Calculated properties

(110)-oriented anatase TiO2 surface, d_slab = 4.0 Å by LDA => electron affinity (EA) 4.49 eV; vs observed: TiO2 (anatase, I41/amd): electron affinity 4.1 eV (conduction band minimum relative to vacuum)
InGa2PAs2 (P3m1), substitutional Pb on the In site (Pb_In), 1/4 substitution by r²SCAN => energy of substitution 1.64 eV